orthorhombic lanthanum tantalate(010) surface (Cmc2$_1$), 7.5 Å film | MACE-MPA-0 (machine-learned potential) | specific surface energy: 0.68 J/m²